## CoLa₂Ba₂Te₂O₁₂ [R3̄, #148]
r2SCAN+U results
rms displacement along one axis at 0 K (Ba): 0.038 Å
rms displacement along one axis at 0 K (La): 0.033 Å
rms displacement along one axis at 0 K (Co): 0.040 Å
rms displacement along one axis at 0 K (Te): 0.028 Å
rms displacement along one axis at 0 K (O): 0.059 Å